First-principles data

MoHfN2 (space group P-6) by MACE-MPA-0 (machine-learned potential) => C44 79.48 GPa, ω_max(Γ) of the simulation cell 515.3 1/cm, Hill-averaged Poisson ratio 0.388, vL (polycrystal) 5.506 km/s, transverse sound velocity vt of the polycrystalline aggregate 2.353 km/s, θD from elastic constants 350.1 K